Calculated properties

Crystal & Symmetry & System & Theory & Remark & ω$_{max}$(Γ) [cm-1] \\
\hline
ZnAl2SiN4 & Pm & - & PET-MAD-S 1.6+D3(BJ) (machine-learned potential) & without LO-TO splitting & 954 \\
Zr-Ru-In compound Zr$_{2}$RuIn & P4/mmm, no. 123 & external pressure of 16 GPa & PET-OMAD-S (machine-learned potential) & without LO-TO splitting & 245 \\
indium bismuthide & P4/nmm, no. 129 & biaxially strained by +2.4% in the (001) plane, cell otherwise fixed & HSE06 & without LO-TO splitting & 120 \\
V4Pt & C2/m & - & MACE-MPA-0 (machine-learned potential) & without LO-TO splitting & 262 \\